First-principles data

According to HSE06 with spin-orbit coupling, hexagonal thallium(I) orthophosphate (Tl$_3$PO$_4$) [P6$_3$, hexagonal] has a spin splitting at the conduction edge in HSE06 of 30 meV, a band gap with spin-orbit coupling in HSE06 of 3.07 eV, a spin splitting at the valence edge in HSE06 of 11 meV, an excess of the least direct gap over the band gap with spin-orbit coupling in HSE06 of 0.41 eV and a valley splitting of the valence edge in HSE06 of 0.000 meV. According to GGA-PBE, rhombohedral Li$_3$PtSi [R3m, rhombohedral] has an energy of formation of -0.6 eV/atom. At the rev-vdW-DF2 level, monoclinic germanium(II) chloride (GeCl$_2$) [C2/c, monoclinic] shows a density of 2.83 g/cm³. At the r²SCAN level, orthorhombic LaSiH [Cmcm, orthorhombic] shows a plasma energy in r2SCAN of 2.64 eV, a resistivity at 300 K of a square wire 8 nm wide in r2SCAN of 51.5 μΩ cm, a phonon-limited resistivity at 77 K by Ziman's formula in r2SCAN of 4.16 μΩ cm, a rise of the phonon-limited resistivity with temperature at 300 K in r2SCAN of 0.421 % per K, a Drude lifetime of the electrons at 300 K in r2SCAN of 20.4 fs and a ratio of the highest to the lowest resistivity by direction in r2SCAN of 1.96. At the r²SCAN level, tetragonal RaIn$_2$Ga$_2$ [I4/mmm, tetragonal] shows a density of 7.30 g/cm³, an energy above competing phases of 5 meV/atom, a cohesive energy of 2.83 eV/atom and a states at Fermi level of 0.18 per eV per atom. At the r²SCAN level, tetragonal Pt$_2$CuZn [P4/mmm, tetragonal] shows a volume of 14 Å³/atom. At the HSE level, monoclinic Na$_3$BiMg$_2$O$_6$ [C2/m, monoclinic] shows a calculated least direct gap of 3.77 eV. At the r²SCAN level, orthorhombic TlCuTe [Pnma, orthorhombic] shows an electronic permittivity of 13.17, a lowest optical vibration at Γ of 24 cm⁻¹, a highest vibration at Γ, with the longitudinal shift of 195 cm⁻¹ and a mean frequency of the polar vibrations of 44 cm⁻¹.